At the optB88-vdW on rev-vdW-DF2 geometries level, an ordered monolayer of the carboxylic acid C13H23F3O2 (R-COOH → RCOO* + ½ H2, R = 12,12,12-trifluorododecyl) on bare (0001)-oriented ruthenium surface (surface density 3.17 molecules per nm², 1 in each cell) (remark: this kind of calculation missed its lab check; such changes were mostly too negative; noisy by about 0.05 eV) shows a change in work function on coating of -0.16 eV.
According to DFT-HSE06, oxygen vacancy with 2 incorporated hydrogen atoms near the interface of amorphous Al₂O₃ on amorphous InGaZnO₄ (2.5 Å deep in a-InGaZnO₄, measured from interface 2) (remark: one site in one model; a nearby site is lower; a lower state of another sort isn't counted; a lower structure may be missing; the passivant doesn't stay bonded at the defect; includes a wider rearrangement of the stack; an unsure charge correction; not checked against measurements) has a passivation reaction energy (negative if exothermic) exchanging atoms with H2 molecules (Fermi level at mid-gap of amorphous InGaZnO4) of -3.49 eV.
According to DD-r²SCAN, a tin-for-germanium substitution (SnGe) in zinc-blende SiGe (ordered alloy, ground-state structure in each charge state) (remark: the same atoms are lower as another defect; not checked against measurements) has a relaxation volume (charge 0) of 10.7 Å³, a slope of the formation energy with tensile biaxial strain in the (001) plane (charge 0) of -75 meV/% and a slope of the formation energy with tensile strain under uniaxial stress along [110] (charge 0) of -36 meV/%.
According to HSE06 on r²SCAN geometries, an O atom (bonded to 4 In; 3.01 Å from the defect) at an O vacancy holding one H (charge -1; as H on metal; the missing O was bonded to 3 In; nearest metals In at 1.4 Å, In at 1.9 Å, In at 2.3 Å, In at 3.1 Å and In at 3.8 Å) in amorphous In₂O₃ (a-In₂O₃) (remark: such values missed their lab check; a learned potential made the glass; metals trap two of the electrons, and in HSE06 such forms are almost never as stable as charge +1) has a quadrupole coupling C_Q of ¹⁷O of -1.16 MHz.
At the LAK on r²SCAN geometries level, an O atom (bonded to 2 In, 1 Ga and 1 Zn; 2.86 Å from the defect) at an O vacancy (charge +2; the missing O was bonded to 3 In and 1 Zn; nearest metals In at 2.4 Å, In at 2.4 Å, In at 2.4 Å, Zn at 2.9 Å and In at 3.2 Å) in amorphous In-Ga-Zn-O (In:Ga:Zn = 3:1:2) (remark: such values missed their lab check; a learned potential made the glass) shows a quadrupole coupling C_Q of ¹⁷O of -3.78 MHz.
According to scalar-relativistic ωB97M-V, an isolated pair of neutral Ne and Pb atoms (lowest electronic state found, relative to the separate atoms) (remark: not checked against measurements; lacks spin-orbit coupling, which matters here) has an interaction energy (2.6 Å apart) of 0.091 eV and an interaction energy (2.8 Å apart) of 0.018 eV.
According to DFT-r2SCAN, In-doped wurtzite AlN with In on 25% of cation sites, confined to alternate (0001) planes (Al₃₆In₁₂N₄₈ cell relaxed to zero stress, spatially uniform P reversal passing through the layered hexagonal configuration) (remark: not checked against measurements) has a switching barrier of 391.4 meV per formula unit, an energy of the reversed state relative to the start, with the dopants left in place of 0.1 meV per formula unit and a spontaneous polarization (half the charge switched along c) of 130.2 μC/cm².
At the r²SCAN+rVV10 on rescaled PBEsol geometries level, cleavage along a (110) plane doped with Sb at Fe sites in Fe (Im3̄m, #229) (4.55 Sb atoms/nm² (1 per 4 primitive surface cells), charge-neutral supercell, cleaved between atomic layers 1.97 Å apart) (remark: not checked against measurements) shows a relaxed work of separation (both faces together) of 4.13 J/m².
According to scalar-relativistic ωB97M-V, an isolated pair of neutral Ni and Ru atoms (lowest electronic state found, relative to the separate atoms) (remark: not checked against measurements) has an interaction energy (0.7 Å apart) of 550.8 eV, an interaction energy (0.8 Å apart) of 312.4 eV, an interaction energy (0.9 Å apart) of 184.3 eV, an interaction energy (1 Å apart) of 110.9 eV, an interaction energy (1.1 Å apart) of 66.91 eV and an interaction energy (1.2 Å apart) of 40.08 eV.
According to HSE06//r²SCAN+rVV10, a rearranged form of amorphous Al2O3 with OH, after replacing 1.8 OH per nm² by Cl (1.11 nm² cell) (remark: a rebuilt layer, which a real surface needn't reach; one patch of a glass that a learned potential made) has a shift of the vacuum level from the unmodified surface (against the potential deep in the slab) of 1.45 eV.
According to r²SCAN+rVV10, hydroxylated rutile SnO2(110), with 4.7 terminal OH and 4.7 bridging OH per nm², after replacing 2.3 OH per nm² by Cl (1.29 nm² cell) (remark: sensitive to the slab's thickness) has a mean Bader charge before the modification (surface Sn bonded to 1 Cl of the added atoms) of 2.60 e, a mean Bader charge after the modification (surface Sn bonded to 1 Cl of the added atoms) of 2.53 e, a mean length of the intact back bonds to O before the modification (surface Sn bonded to 1 Cl of the added atoms) of 2.078 Å and a mean length of the intact back bonds to O after the modification (surface Sn bonded to 1 Cl of the added atoms) of 2.073 Å.
At the rev-vdW-DF2 level, single Ni atom on freestanding pristine monolayer TaS₂ in the 1H phase (adatom at its adsorption site, supercell with 48 sheet atoms) shows a work function (on the atom's side) of 5.91 eV.